[LAK on r²SCAN geometries] InGaZnO₄ in the amorphous phase, O atom (bonded to 1 In, 1 Ga and 1 Zn; 3.92 Å from the defect) at an O vacancy holding two H (charge 0; as two H on metals; the missing O was bonded to 1 Ga and 2 Zn; nearest metals Zn at 1.5 Å, Zn at 2.7 Å, Zn at 2.8 Å, Zn at 3.5 Å and Ga at 3.5 Å) (remark: such values missed their lab check; a learned potential made the glass; the structure isn't a minimum in HSE06; includes a lasting rearrangement of the glass): electric quadrupole coupling constant C_Q of the O-17 nucleus = 4.82 MHz